Calculated properties

Crystal, Symmetry, Method, Theoretical band gap [eV]
La3InO6, Cmc21, r2SCAN+rVV10, 3.2
triclinic Ba4LuAu7F32, P1, DFT-HSE06, 4.4
Na2Te4O9, P-1, DFT-HSE06, 4.4
Mg2HfO4, P4122, DFT-HSE06, 6.5